First-principles data

Within r2SCAN, Ca₃RhBi₃ (space group Cmce) is found to have a density of 6.61 g/cm^3, an E_compound − E_competing phases of 90 meV atom⁻¹, an atomization energy per atom of 3.39 eV/atom and an electronic density of states at the Fermi level N(EF) of 0.20 per eV per atom.
Within r²SCAN+rVV10, ZnSbCl₇ (space group C2/m) is found to have a density of 3.37 g/cm^3, an E_compound − E_competing phases of 50 meV atom⁻¹ and an atomization energy per atom of 2.55 eV/atom.
Within r²SCAN+rVV10, Ba2Zn4Mn2As2Te5 (space group P-3m1) is found to have a density of 5.51 g/cm^3, an E_compound − E_competing phases of 154 meV atom⁻¹, an atomization energy per atom of 3.20 eV/atom and an electronic density of states at the Fermi level N(EF) of 0.16 per eV per atom.
Within r2SCAN, silver aluminate (AgAlO₂) (space group P6/mmm) is found to have a density of 4.43 g/cm^3 and an atomization energy per atom of 5.04 eV/atom.
MoFe₃Al₆Si₂ (space group P4/nmm) was studied in r2SCAN, where its density equals 5.12 g/cm^3, its E_compound − E_competing phases equals 27 meV atom⁻¹, its atomization energy per atom equals 4.49 eV/atom and its electronic density of states at the Fermi level N(EF) equals 0.09 per eV per atom.
Within r2SCAN, GaBN₂ (space group P2₁) is found to have a density of 4.83 g/cm^3, an E_compound − E_competing phases of 254 meV atom⁻¹ and an atomization energy per atom of 5.41 eV/atom.
Within r2SCAN, W₃O₅ (space group Pnma) is found to have a density of 9.99 g/cm^3, an E_compound − E_competing phases of 97 meV atom⁻¹ and an atomization energy per atom of 6.64 eV/atom.
La₂AlWN₅ (space group P1̄) was studied in r2SCAN, where its density equals 6.65 g/cm^3, its E_compound − E_competing phases equals 63 meV atom⁻¹ and its atomization energy per atom equals 6.21 eV/atom.